Calculated properties

clinopyroxene CaMgGe2O6 | r²SCAN | strongest infrared line: 755 cm-1 | strongest infrared line's intensity: 981 km/mol | total infrared intensity: 5968 km/mol | highest polar longitudinal frequency: 912 cm-1
Ba3TmRu2O9 (P63/mmc) | r²SCAN and HSE06 | strongest infrared line: 602 cm-1 | strongest infrared line's intensity: 4025 km/mol | total infrared intensity: 16434 km/mol | highest polar longitudinal frequency: 730 cm-1
K2MgH4 (I4/mmm) | r²SCAN | strongest infrared line: 585 cm-1 | strongest infrared line's intensity: 5474 km/mol | total infrared intensity: 10896 km/mol | highest polar longitudinal frequency: 1249 cm-1
monoclinic Sr2VWO6 (C2/m, monoclinic) | r²SCAN+U and HSE06 | strongest infrared line: 586 cm-1 | strongest infrared line's intensity: 2313 km/mol | total infrared intensity: 12815 km/mol | highest polar longitudinal frequency: 775 cm-1
monoclinic RbAu(IO3)4 (C2, monoclinic) | r²SCAN | strongest infrared line: 641 cm-1 | strongest infrared line's intensity: 1970 km/mol | total infrared intensity: 9619 km/mol | highest polar longitudinal frequency: 830 cm-1
orthorhombic LiHSeO3 (P212121, orthorhombic) | r²SCAN | strongest infrared line: 2864 cm-1 | strongest infrared line's intensity: 1610 km/mol | total infrared intensity: 5092 km/mol | highest polar longitudinal frequency: 2966 cm-1
monoclinic C4H6BCrF5N2 (C2/c, monoclinic) | r²SCAN+rVV10 and HSE06 | strongest infrared line: 1119 cm-1 | strongest infrared line's intensity: 650 km/mol | total infrared intensity: 3363 km/mol | highest polar longitudinal frequency: 3143 cm-1
orthorhombic Sr2NbN3 (Cmc21, orthorhombic) | r²SCAN | strongest infrared line: 641 cm-1 | strongest infrared line's intensity: 2006 km/mol | total infrared intensity: 7060 km/mol | highest polar longitudinal frequency: 846 cm-1
orthorhombic BaMnO(BO3) (Pnma, orthorhombic) | r²SCAN+U and HSE06 | strongest infrared line: 1235 cm-1 | strongest infrared line's intensity: 1558 km/mol | total infrared intensity: 6109 km/mol | highest polar longitudinal frequency: 1335 cm-1
inverse spinel MgGa2O4 (Imma, orthorhombic) | r²SCAN | strongest infrared line: 380 cm-1 | strongest infrared line's intensity: 961 km/mol | total infrared intensity: 4476 km/mol | highest polar longitudinal frequency: 752 cm-1
K2NaCo(CN)6 (P21/c) | r²SCAN | strongest infrared line: 2176 cm-1 | strongest infrared line's intensity: 334 km/mol | total infrared intensity: 1960 km/mol | highest polar longitudinal frequency: 2184 cm-1
monoclinic BiAlTe3 (P21/m, monoclinic) | r²SCAN+rVV10 and r²SCAN | strongest infrared line: 352 cm-1 | strongest infrared line's intensity: 366 km/mol | total infrared intensity: 1426 km/mol | highest polar longitudinal frequency: 374 cm-1